Within r2SCAN ΔSCF on r2SCAN+rVV10 geometries, a Pt atom (bonded to 4 C, and to 3 Ru of the surface) of intact adsorbed Pt(MeCp)Me3 on Ru(0001), with a quarter layer of O in hcp hollows (2×2) (coverage 0.99 per nm²) (remark: not checked against measurements; partly dissociated, with a bond stretched by over 18%; less sure for a transition metal in a compound) is found to have a core-level Pt 4f7/2 binding-energy shift (relative to Pt bonded to 8 C in gaseous Pt(MeCp)Me3, after adding the adsorbate-free surface's work function) of -1.49 eV, an initial-state part of the Pt 4f7/2 shift (relative to Pt bonded to 8 C in gaseous Pt(MeCp)Me3, after adding the adsorbate-free surface's work function) of 1.38 eV and a final-state (screening) part of the Pt 4f7/2 shift (relative to Pt bonded to 8 C in gaseous Pt(MeCp)Me3, after adding the adsorbate-free surface's work function) of -2.87 eV.